Relaxed structures from a DFT study of Sc on Hf's site next to a vacancy of O in HfZrO4 (Pc)

They can include metastable forms and reference structures, such as a clean host or a free molecule. Learned potentials proposed many of the starting structures, and made any amorphous part.

A periodic cell (Hf23O95ScZr24, charge -3), relaxed in HSE06:
143
Lattice="-5.2731 -10.1022 5.0861 -5.25 5.0511 -10.1482 5.2808 -5.0511 -10.1641" pbc="T T T"
Zr -0.141 -1.177 -17.783
O -1.373 -4.863 -16.487
O -1.403 0.179 -16.488
O -0.695 -2.19 -15.932
Hf -2.449 -6.227 -15.249
Hf 0.241 -3.881 -15.201
Hf -2.434 -1.192 -15.23
O -3.812 -5.224 -13.972
O -3.803 -0.184 -13.956
O -1.177 0.188 -13.966
O -1.183 -4.837 -13.949
O -1.905 -7.205 -13.425
O -4.531 -2.873 -13.407
O 0.795 -2.839 -13.368
O -1.899 -2.178 -13.41
O -4.529 -7.941 -13.339
Zr -2.788 -8.898 -12.71
Zr -5.435 -6.249 -12.746
Zr -0.099 -6.197 -12.691
Zr -2.773 -3.876 -12.682
Zr -0.136 -1.172 -12.698
Zr -2.773 1.182 -12.693
Zr 2.607 -3.598 -12.464
O -4.042 -10.269 -11.436
O -1.383 -9.896 -11.436
O -4.035 -5.244 -11.43
O 1.229 -5.192 -11.393
O -1.404 -4.871 -11.4
O 3.882 -4.878 -11.421
O -4.029 -0.194 -11.415
O -1.4 0.179 -11.417
O -5.969 -7.242 -10.863
O -0.687 -7.234 -10.86
O -3.325 -2.867 -10.869
O -5.952 -2.203 -10.872
O -0.69 -2.194 -10.876
O -3.339 2.182 -10.889
O -3.316 -7.93 -10.845
O 1.915 -2.903 -10.627
Hf -2.411 -11.281 -10.225
Hf -5.077 -8.92 -10.165
Hf 2.822 -6.2 -10.161
Hf -5.074 -3.898 -10.157
Hf -2.432 -1.182 -10.151
Hf -5.073 1.175 -10.151
Hf 0.202 -8.941 -10.138
Hf -2.431 -6.254 -10.141
Hf 0.155 -3.894 -10.104
O -3.819 -10.331 -8.914
O -1.222 -9.964 -8.87
O 1.417 -5.26 -8.866
O -3.811 -5.235 -8.888
O -6.425 -4.885 -8.877
O -1.206 -4.895 -8.856
O 4.043 -4.88 -8.875
O -3.802 -0.178 -8.889
O -6.406 0.165 -8.873
O -1.189 0.183 -8.884
O -1.705 -12.542 -8.775
O 3.341 -7.243 -8.356
O -1.922 -2.187 -8.361
O -4.558 2.186 -8.37
O -4.549 -7.942 -8.35
O 0.695 -7.931 -8.331
O -1.92 -7.254 -8.329
O -7.183 -7.232 -8.332
O -4.548 -2.875 -8.348
O 0.658 -2.909 -8.257
O -7.173 -2.175 -8.339
Zr -2.779 -8.984 -7.622
Zr 2.49 -8.943 -7.624
Zr -0.153 -6.264 -7.58
Zr -5.401 -6.248 -7.608
Zr -2.779 -3.864 -7.6
Zr 2.474 -3.868 -7.623
Zr -8.063 -3.848 -7.571
Zr -5.398 -1.184 -7.603
Zr -0.147 -1.17 -7.586
Zr -2.777 1.201 -7.621
Zr -0.354 -11.393 -7.478
O 1.256 -10.297 -6.391
O -4.046 -10.269 -6.34
O -1.357 -9.804 -6.294
O -9.261 -5.265 -6.33
O -4.039 -5.228 -6.346
O 1.224 -5.232 -6.327
O -6.651 -4.856 -6.337
O -1.419 -4.872 -6.323
O -4.045 -0.164 -6.344
O -1.445 0.19 -6.325
O -3.387 2.23 -5.876
O -3.349 -7.902 -5.813
O 1.914 -7.913 -5.805
O -5.982 -7.245 -5.812
O -0.691 -7.226 -5.751
O 1.921 -2.851 -5.782
O -8.649 -2.832 -5.785
O -3.356 -2.836 -5.81
O -5.993 -2.193 -5.805
O -0.728 -2.205 -5.803
Hf -2.378 -11.29 -5.101
Hf 0.193 -8.99 -5.089
Hf -5.074 -8.927 -5.068
Hf -2.439 -6.252 -5.062
Hf -7.736 -6.206 -5.094
Hf -5.075 -3.86 -5.082
Hf 0.179 -3.865 -5.075
Sc 0.203 -13.989 -5.013
Hf -2.454 -1.149 -5.018
O -3.861 -10.284 -3.794
O -1.249 -9.84 -3.763
O -9.094 -5.247 -3.791
O -3.82 -5.204 -3.835
O -1.18 -4.879 -3.803
O -6.475 -4.85 -3.831
O -3.859 -0.196 -3.816
O -1.117 0.062 -3.82
O -4.537 -7.889 -3.317
O -7.197 -7.229 -3.315
O -4.571 -2.867 -3.268
O 0.713 -2.872 -3.272
O -1.926 -2.217 -3.259
O -1.954 -12.269 -3.226
O -1.949 -7.207 -3.227
Zr -5.416 -6.21 -2.59
Zr -2.82 -8.931 -2.519
Zr -0.154 -6.253 -2.538
Zr -2.791 -3.865 -2.523
Zr -0.13 -1.173 -2.505
O -4.057 -5.23 -1.293
O -1.413 -4.867 -1.254
O -4.089 -10.248 -1.228
O -1.431 -9.918 -1.246
O -5.978 -7.25 -0.902
O -3.371 -7.896 -0.686
O -3.369 -2.838 -0.733
O -0.733 -2.204 -0.713
Hf -2.464 -11.262 0.016
Hf -2.454 -6.229 0.007
Hf -5.163 -8.842 0.087
O -3.75 -5.139 1.186
O -3.798 -10.251 1.283
O -4.552 -7.914 1.88

A periodic cell (Hf23O95ScZr24, charge -2, net moment 1 μB), relaxed in HSE06:
143
Lattice="-5.2731 -10.1022 5.0861 -5.25 5.0511 -10.1482 5.2808 -5.0511 -10.1641" pbc="T T T"
Zr -0.228 -1.126 -17.663
O -1.39 -4.861 -16.49
O -0.706 -2.161 -15.902
Hf -2.445 -1.139 -15.289
Hf -2.436 -6.231 -15.219
Hf 0.2 -3.868 -15.219
O -3.792 -5.207 -13.967
O -1.167 -4.876 -13.961
O -3.844 -0.18 -13.953
O -1.224 0.184 -14.035
O -4.519 -7.89 -13.459
O -1.895 -7.237 -13.433
O -4.549 -2.862 -13.418
O 0.721 -2.871 -13.416
O -1.905 -2.184 -13.403
Zr -2.793 -8.921 -12.668
Zr -0.138 -6.235 -12.682
Zr 2.49 -3.856 -12.686
Zr -2.766 -3.85 -12.683
Zr -0.158 -1.151 -12.742
Zr -2.774 1.174 -12.715
Zr -5.423 -6.27 -12.649
O -3.983 -10.305 -11.411
O -1.376 -9.904 -11.413
O -4.037 -5.213 -11.411
O 1.23 -5.222 -11.419
O -1.403 -4.868 -11.414
O 3.868 -4.87 -11.415
O -4.031 -0.168 -11.402
O -1.394 0.193 -11.446
O -3.321 -7.87 -10.917
O -5.979 -7.21 -10.868
O -0.692 -7.235 -10.873
O 1.935 -2.861 -10.873
O -3.343 -2.846 -10.867
O -5.968 -2.191 -10.869
O -0.7 -2.184 -10.872
O -3.329 2.195 -10.863
Hf -2.464 -11.254 -10.159
Hf 0.187 -8.929 -10.157
Hf -2.448 -6.23 -10.155
Hf 2.823 -6.239 -10.156
Hf -2.433 -1.167 -10.159
Sc -5.036 -8.907 -10.137
Hf -5.078 -3.879 -10.146
Hf 0.202 -3.857 -10.133
Hf -5.071 1.211 -10.107
O -3.817 -10.298 -8.859
O -1.192 -9.926 -8.889
O 1.442 -5.273 -8.884
O -3.816 -5.228 -8.882
O -6.449 -4.873 -8.873
O -1.184 -4.867 -8.88
O 4.07 -4.842 -8.861
O -3.809 -0.191 -8.876
O -6.439 0.133 -8.884
O -1.183 0.179 -8.902
O 3.365 -7.337 -8.471
O 0.702 -7.934 -8.352
O -1.922 -12.285 -8.34
O -4.537 -7.915 -8.253
O -7.194 -7.213 -8.302
O -1.913 -7.233 -8.344
O -4.554 -2.877 -8.334
O 0.708 -2.879 -8.333
O -7.185 -2.195 -8.34
O -1.925 -2.181 -8.347
O -4.556 2.161 -8.314
Zr -0.156 -11.293 -7.612
Zr -2.799 -8.924 -7.603
Zr 2.484 -8.923 -7.623
Zr -5.41 -6.25 -7.593
Zr -0.143 -6.239 -7.618
Zr 2.556 -3.963 -7.555
Zr -8.046 -3.875 -7.606
Zr -2.776 -3.869 -7.611
Zr -5.406 -1.191 -7.601
Zr -0.136 -1.195 -7.627
Zr -2.804 1.204 -7.606
O -4.047 -10.289 -6.33
O 1.221 -10.301 -6.343
O -1.404 -9.923 -6.329
O -9.307 -5.235 -6.338
O -4.035 -5.234 -6.329
O 1.211 -5.222 -6.321
O -6.677 -4.86 -6.319
O -1.408 -4.868 -6.337
O -4.042 -0.186 -6.327
O -1.406 0.185 -6.344
O -0.712 -12.304 -5.815
O -3.327 -7.921 -5.758
O 1.91 -7.914 -5.836
O -5.967 -7.23 -5.762
O -0.708 -7.241 -5.794
O -8.611 -2.853 -5.809
O -3.343 -2.854 -5.801
O -5.977 -2.194 -5.796
O -0.708 -2.186 -5.805
O -3.343 2.179 -5.771
O 1.951 -2.9 -5.741
Hf 0.194 -13.983 -5.068
Hf -5.077 -8.927 -5.073
Hf 0.192 -8.931 -5.073
Hf -7.722 -6.221 -5.051
Hf -2.442 -6.23 -5.066
Hf -5.085 -3.876 -5.065
Hf 0.18 -3.866 -5.07
Hf -2.449 -1.167 -5.08
Hf -2.435 -11.294 -5.048
O -3.824 -10.278 -3.805
O -1.188 -9.922 -3.797
O -9.081 -5.189 -3.822
O -3.822 -5.228 -3.804
O -6.444 -4.878 -3.794
O -1.201 -4.867 -3.805
O -3.823 -0.175 -3.803
O -1.197 0.184 -3.812
O -1.912 -12.288 -3.269
O -4.562 -7.926 -3.253
O -1.927 -7.223 -3.255
O -4.555 -2.866 -3.273
O 0.7 -2.864 -3.266
O -1.928 -2.179 -3.284
O -7.195 -7.222 -3.246
Zr -2.781 -8.921 -2.532
Zr -5.418 -6.239 -2.521
Zr -0.144 -6.223 -2.529
Zr -2.784 -3.864 -2.533
Zr -0.155 -1.178 -2.542
O -4.042 -10.299 -1.262
O -1.421 -9.893 -1.251
O -4.041 -5.235 -1.258
O -1.42 -4.866 -1.258
O -3.369 -2.847 -0.75
O -0.718 -2.196 -0.76
O -3.358 -7.91 -0.724
O -5.992 -7.241 -0.716
Hf -2.435 -11.299 0.009
Hf -5.091 -8.929 -0.002
Hf -2.449 -6.231 0.004
O -3.839 -10.277 1.265
O -3.833 -5.232 1.265
O -4.569 -7.92 1.802

A periodic cell (Hf23O95ScZr24, charge -1), relaxed in HSE06:
143
Lattice="-5.2731 -10.1022 5.0861 -5.25 5.0511 -10.1482 5.2808 -5.0511 -10.1641" pbc="T T T"
Zr -0.145 -1.153 -17.821
O -1.394 -4.866 -16.493
O -1.383 0.193 -16.53
O -0.693 -2.184 -15.961
Sc -5.014 -8.87 -15.16
Hf -2.435 -6.225 -15.228
Hf 0.199 -3.859 -15.224
Hf -2.423 -1.172 -15.243
O -3.804 -5.224 -13.956
O -1.171 -4.869 -13.959
O -3.805 -0.191 -13.962
O -1.179 0.177 -13.978
O -1.899 -7.233 -13.423
O -4.546 -2.875 -13.409
O 0.708 -2.881 -13.407
O -1.916 -2.18 -13.428
O -4.519 -7.905 -13.34
Zr -2.777 -8.919 -12.675
Zr -5.4 -6.238 -12.666
Zr -0.139 -6.238 -12.692
Zr -2.768 -3.863 -12.684
Zr 2.531 -3.908 -12.68
Zr -0.136 -1.191 -12.695
Zr -2.783 1.184 -12.686
O -4.036 -10.289 -11.408
O -1.393 -9.922 -11.408
O -4.025 -5.232 -11.402
O 1.242 -5.24 -11.417
O -1.394 -4.868 -11.415
O -4.034 -0.182 -11.406
O -1.402 0.182 -11.414
O -0.701 -7.243 -10.875
O -3.336 -2.855 -10.872
O 1.947 -2.896 -10.854
O -5.971 -2.195 -10.872
O -0.703 -2.192 -10.877
O -3.351 2.202 -10.88
O -3.321 -7.921 -10.837
O -5.962 -7.234 -10.847
Hf 2.809 -6.207 -10.208
Hf 0.192 -3.877 -10.157
Hf -2.439 -11.281 -10.141
Hf -5.069 -8.927 -10.149
Hf 0.196 -8.934 -10.148
Hf -2.437 -6.228 -10.142
Hf -5.079 -3.877 -10.137
Hf -2.441 -1.175 -10.145
Hf -5.076 1.184 -10.137
O 4.043 -4.871 -8.983
O -3.821 -10.281 -8.88
O -1.185 -9.927 -8.876
O -3.817 -5.23 -8.877
O 1.42 -5.234 -8.892
O -6.445 -4.879 -8.87
O -1.192 -4.868 -8.884
O -3.813 -0.169 -8.879
O -6.442 0.176 -8.876
O -1.183 0.178 -8.874
O -1.925 -12.286 -8.355
O 0.712 -2.867 -8.352
O -4.558 -7.927 -8.329
O 0.709 -7.918 -8.347
O -7.194 -7.233 -8.329
O -1.921 -7.228 -8.334
O 3.353 -7.233 -8.341
O -4.546 -2.865 -8.345
O -7.174 -2.186 -8.343
O -1.919 -2.18 -8.342
O -4.545 2.188 -8.341
Zr -0.16 -11.311 -7.584
Zr -2.778 -8.922 -7.605
Zr 2.489 -8.903 -7.614
Zr -5.42 -6.243 -7.594
Zr -0.143 -6.232 -7.612
Zr -8.071 -3.858 -7.575
Zr -2.78 -3.869 -7.608
Zr 2.488 -3.877 -7.649
Zr -5.412 -1.183 -7.598
Zr -0.143 -1.187 -7.606
Zr -2.78 1.19 -7.592
O -4.038 -10.298 -6.333
O 1.215 -10.271 -6.337
O -1.413 -9.912 -6.327
O -9.338 -5.213 -6.326
O -4.045 -5.229 -6.333
O 1.232 -5.23 -6.344
O -6.683 -4.869 -6.321
O -1.409 -4.868 -6.336
O -4.044 -0.176 -6.331
O -1.407 0.179 -6.303
O -0.751 -12.326 -5.85
O -3.351 -7.91 -5.798
O 1.917 -7.902 -5.798
O -5.988 -7.246 -5.787
O -0.712 -7.243 -5.799
O -3.348 -2.852 -5.805
O 1.925 -2.859 -5.806
O -8.592 -2.816 -5.819
O -5.965 -2.188 -5.791
O -0.708 -2.195 -5.804
O -3.344 2.191 -5.787
Hf -2.433 -11.302 -5.072
Hf -5.083 -8.929 -5.068
Hf 0.181 -8.925 -5.072
Hf -7.742 -6.213 -5.058
Hf -2.446 -6.231 -5.07
Hf -5.09 -3.876 -5.065
Hf 0.191 -3.87 -5.064
Hf -2.451 -1.194 -5.057
O -3.825 -10.283 -3.805
O -1.188 -9.932 -3.806
O -9.081 -5.235 -3.771
O -3.825 -5.23 -3.807
O -6.458 -4.875 -3.797
O -1.189 -4.896 -3.811
O -3.818 -0.186 -3.801
O -1.188 0.208 -3.721
O -1.922 -12.278 -3.254
O -4.558 -7.922 -3.27
O -7.193 -7.237 -3.261
O -1.926 -7.242 -3.27
O -4.559 -2.871 -3.269
O 0.694 -2.899 -3.256
O -1.918 -2.219 -3.303
Zr -2.788 -8.926 -2.533
Zr -5.423 -6.242 -2.525
Zr -0.152 -6.239 -2.53
Zr -2.788 -3.869 -2.53
Zr -0.159 -1.171 -2.481
O -4.048 -10.284 -1.258
O -1.418 -9.915 -1.251
O -4.05 -5.247 -1.256
O -1.413 -4.865 -1.256
O -3.359 -7.909 -0.73
O -5.992 -7.255 -0.727
O -3.359 -2.872 -0.734
O -0.729 -2.166 -0.695
Hf -2.46 -11.279 0.015
Hf -5.084 -8.926 0.02
Hf -2.459 -6.231 0.015
O -3.832 -10.271 1.266
O -3.82 -5.214 1.271
O -4.552 -7.897 1.781

A periodic cell (Hf23O95ScZr24, charge +2, net moment 1 μB), relaxed in HSE06:
143
Lattice="-5.2731 -10.1022 5.0861 -5.25 5.0511 -10.1482 5.2808 -5.0511 -10.1641" pbc="T T T"
Zr -0.126 -1.21 -17.732
O -1.413 -4.882 -16.492
O -1.391 0.177 -16.469
O -0.72 -2.218 -15.957
Hf -2.483 -6.252 -15.257
Sc -4.962 -9.188 -15.191
Hf 0.183 -3.892 -15.221
Hf -2.434 -1.18 -15.215
O -3.883 -5.273 -13.959
O -1.219 -4.905 -13.969
O -3.806 -0.178 -13.959
O -1.167 0.165 -13.95
O -2.035 -7.279 -13.461
O -4.502 -7.871 -13.439
O -4.552 -2.883 -13.435
O 0.74 -2.87 -13.433
O -1.907 -2.197 -13.415
Zr -0.146 -6.215 -12.689
Zr -2.779 -3.869 -12.678
Zr 2.509 -3.878 -12.715
Zr -0.14 -1.194 -12.682
Zr -2.766 1.178 -12.676
Zr -2.708 -8.986 -12.614
Zr -5.47 -6.099 -12.644
O -4.035 -10.279 -11.378
O -1.39 -9.945 -11.375
O -4.045 -5.215 -11.395
O 1.241 -5.211 -11.431
O -1.405 -4.871 -11.418
O 3.917 -4.815 -11.42
O -4.034 -0.188 -11.413
O -1.409 0.174 -11.406
O -3.342 -7.91 -10.865
O -5.986 -7.258 -10.932
O -0.731 -7.251 -10.927
O -3.335 -2.854 -10.882
O 2.045 -2.836 -10.909
O -5.977 -2.195 -10.879
O -0.674 -2.198 -10.876
O -3.318 2.16 -10.857
Hf 0.214 -8.874 -10.176
Hf 2.859 -6.202 -10.157
Hf -2.452 -11.311 -10.107
Hf -5.072 -8.911 -10.12
Hf -2.448 -6.229 -10.141
Hf 0.214 -3.871 -10.147
Hf -5.068 -3.848 -10.11
Hf -2.443 -1.18 -10.142
Hf -5.066 1.176 -10.143
O -1.168 -9.876 -8.877
O -3.805 -5.22 -8.871
O 1.483 -5.201 -8.893
O -6.451 -4.877 -8.873
O -1.147 -4.876 -8.891
O -3.826 -0.194 -8.879
O -6.453 0.175 -8.879
O -1.204 0.171 -8.871
O -3.796 -10.279 -8.839
O 4.12 -4.896 -8.846
O 0.733 -7.906 -8.373
O -7.158 -7.253 -8.362
O -1.916 -7.243 -8.357
O 3.355 -7.234 -8.362
O 0.811 -2.794 -8.416
O -1.898 -2.208 -8.352
O -1.851 -12.289 -8.31
O -4.517 -7.919 -8.322
O -4.547 -2.867 -8.33
O -7.198 -2.186 -8.345
O -4.551 2.172 -8.337
Zr -0.056 -11.203 -7.769
Zr -2.774 -8.915 -7.569
Zr 2.507 -8.889 -7.605
Zr -5.41 -6.221 -7.608
Zr -0.142 -6.244 -7.614
Zr -8.069 -3.86 -7.575
Zr -2.772 -3.87 -7.588
Zr 2.53 -3.875 -7.621
Zr -5.431 -1.186 -7.598
Zr -0.172 -1.19 -7.584
Zr -2.792 1.176 -7.606
O 1.199 -10.271 -6.368
O -4.084 -10.264 -6.298
O -1.377 -10.281 -6.297
O -9.221 -5.327 -6.332
O -4.036 -5.254 -6.324
O 1.23 -5.238 -6.349
O -1.402 -4.9 -6.337
O -6.669 -4.85 -6.31
O -4.065 -0.191 -6.326
O -1.426 0.173 -6.328
O -0.769 -7.343 -5.868
O 1.916 -2.84 -5.852
O -3.33 -7.954 -5.766
O 1.901 -7.912 -5.797
O -5.978 -7.237 -5.813
O -3.378 -2.859 -5.798
O -8.876 -2.776 -5.841
O -6.071 -2.233 -5.804
O -0.738 -2.221 -5.816
O -3.359 2.191 -5.785
Hf -5.135 -8.905 -5.056
Hf 0.178 -8.934 -5.067
Hf -7.696 -6.253 -5.056
Hf -2.461 -6.228 -5.065
Hf -5.093 -3.885 -5.062
Hf 0.195 -3.879 -5.079
Hf -2.466 -1.186 -5.066
Hf -2.645 -11.221 -4.962
O -1.283 -9.86 -3.797
O -9.059 -5.249 -3.755
O -3.821 -5.214 -3.804
O -6.445 -4.893 -3.771
O -1.182 -4.875 -3.821
O -3.846 -0.189 -3.806
O -1.202 0.166 -3.81
O -3.892 -10.238 -3.749
O -1.774 -12.336 -3.418
O -4.563 -7.894 -3.27
O -1.93 -7.199 -3.254
O -4.601 -2.858 -3.262
O 0.728 -2.855 -3.293
O -1.927 -2.18 -3.267
O -7.177 -7.254 -3.248
Zr -2.817 -8.848 -2.498
Zr -5.41 -6.239 -2.497
Zr -0.145 -6.224 -2.536
Zr -2.786 -3.859 -2.533
Zr -0.146 -1.188 -2.534
O -4.039 -5.207 -1.255
O -1.405 -4.854 -1.269
O -4.061 -10.278 -1.236
O -1.434 -9.914 -1.25
O -3.375 -7.88 -0.725
O -5.99 -7.24 -0.686
O -3.348 -2.82 -0.733
O -0.703 -2.174 -0.722
Hf -2.473 -11.283 0.027
Hf -5.106 -8.934 0.017
Hf -2.433 -6.218 -0.006
O -3.833 -10.256 1.285
O -3.825 -5.209 1.252
O -4.573 -7.91 1.796

A periodic cell (Hf23O95ScZr24, charge +1), relaxed in HSE06:
143
Lattice="-5.2731 -10.1022 5.0861 -5.25 5.0511 -10.1482 5.2808 -5.0511 -10.1641" pbc="T T T"
Zr -0.134 -1.206 -17.731
O -1.42 -4.888 -16.492
O -1.401 0.175 -16.469
O -0.722 -2.215 -15.953
Hf -2.466 -6.257 -15.237
Hf 0.19 -3.884 -15.225
Hf -2.441 -1.182 -15.212
Sc -4.959 -9.13 -15.09
O -3.834 -5.243 -13.971
O -1.194 -4.873 -13.969
O -3.806 -0.168 -13.957
O -1.169 0.171 -13.95
O -4.518 -7.924 -13.388
O -1.908 -7.239 -13.448
O -4.545 -2.869 -13.442
O 0.74 -2.86 -13.434
O -1.911 -2.184 -13.411
Zr -2.776 -8.899 -12.658
Zr -5.402 -6.255 -12.68
Zr -0.138 -6.219 -12.702
Zr -2.774 -3.873 -12.687
Zr 2.516 -3.867 -12.713
Zr -0.142 -1.189 -12.68
Zr -2.771 1.189 -12.673
O -4.042 -10.283 -11.371
O -1.407 -9.917 -11.404
O -4.033 -5.235 -11.416
O 1.253 -5.203 -11.427
O -1.394 -4.857 -11.42
O 3.912 -4.803 -11.415
O -4.041 -0.187 -11.411
O -1.42 0.178 -11.403
O -3.34 -7.9 -10.855
O -5.99 -7.26 -10.895
O -0.715 -7.226 -10.907
O -3.341 -2.858 -10.887
O 2.035 -2.822 -10.912
O -5.983 -2.205 -10.891
O -0.68 -2.193 -10.874
O -3.328 2.168 -10.857
Hf 0.205 -8.873 -10.195
Hf 2.856 -6.194 -10.162
Hf 0.209 -3.873 -10.154
Hf -2.455 -11.279 -10.137
Hf -5.075 -8.918 -10.123
Hf -2.442 -6.216 -10.148
Hf -5.078 -3.877 -10.145
Hf -2.45 -1.183 -10.145
Hf -5.073 1.18 -10.141
O -1.178 -9.865 -8.898
O -3.815 -5.223 -8.883
O 1.462 -5.21 -8.892
O -6.452 -4.876 -8.883
O -1.16 -4.87 -8.893
O -3.825 -0.19 -8.882
O -6.453 0.169 -8.882
O -1.203 0.169 -8.871
O -3.797 -10.277 -8.837
O 4.083 -4.925 -8.85
O 0.72 -7.912 -8.374
O 3.348 -7.251 -8.363
O -7.17 -7.242 -8.351
O -1.927 -7.234 -8.35
O 0.779 -2.807 -8.408
O -1.855 -12.278 -8.321
O -4.527 -7.923 -8.318
O -4.554 -2.871 -8.348
O -7.201 -2.183 -8.349
O -1.91 -2.201 -8.35
O -4.559 2.167 -8.33
Zr -0.071 -11.19 -7.784
Zr -2.782 -8.91 -7.571
Zr 2.497 -8.895 -7.605
Zr -5.417 -6.218 -7.616
Zr -0.149 -6.248 -7.616
Zr -2.782 -3.869 -7.599
Zr 2.515 -3.881 -7.623
Zr -8.081 -3.849 -7.562
Zr -5.429 -1.195 -7.603
Zr -0.173 -1.191 -7.585
Zr -2.794 1.181 -7.607
O 1.18 -10.276 -6.371
O -4.097 -10.252 -6.292
O -1.397 -10.265 -6.321
O -9.231 -5.3 -6.311
O -4.038 -5.251 -6.332
O 1.219 -5.239 -6.343
O -1.407 -4.897 -6.338
O -6.666 -4.848 -6.325
O -4.064 -0.188 -6.329
O -1.426 0.179 -6.326
O -0.766 -7.345 -5.866
O -3.334 -7.948 -5.765
O 1.902 -7.911 -5.803
O -5.982 -7.232 -5.814
O -3.37 -2.855 -5.809
O -8.833 -2.776 -5.841
O 1.912 -2.84 -5.85
O -6.049 -2.232 -5.814
O -0.736 -2.215 -5.817
O -3.354 2.2 -5.793
Hf 0.178 -8.944 -5.056
Hf -7.705 -6.236 -5.065
Hf -2.458 -6.229 -5.068
Hf -5.09 -3.884 -5.065
Hf 0.194 -3.871 -5.074
Hf -2.462 -1.184 -5.063
Hf -2.643 -11.209 -4.963
Hf -5.139 -8.89 -5.042
O -1.242 -9.917 -3.809
O -3.821 -5.217 -3.811
O -6.46 -4.878 -3.795
O -1.183 -4.879 -3.82
O -3.835 -0.18 -3.808
O -1.197 0.175 -3.808
O -3.885 -10.23 -3.744
O -9.069 -5.273 -3.748
O -1.842 -12.343 -3.419
O -4.561 -7.889 -3.259
O -7.177 -7.257 -3.262
O -1.922 -7.218 -3.268
O -4.56 -2.858 -3.273
O 0.721 -2.846 -3.287
O -1.916 -2.175 -3.269
Zr -2.789 -8.869 -2.49
Zr -5.428 -6.22 -2.512
Zr -0.144 -6.226 -2.536
Zr -2.782 -3.853 -2.537
Zr -0.138 -1.162 -2.516
O -1.427 -9.932 -1.259
O -4.042 -5.211 -1.266
O -1.406 -4.858 -1.268
O -4.063 -10.279 -1.234
O -3.367 -7.889 -0.722
O -5.99 -7.224 -0.693
O -3.349 -2.824 -0.739
O -0.711 -2.175 -0.723
Hf -2.47 -11.271 0.018
Hf -5.106 -8.922 0.013
Hf -2.435 -6.222 -0.008
O -3.831 -5.207 1.242
O -3.836 -10.247 1.289
O -4.579 -7.897 1.793
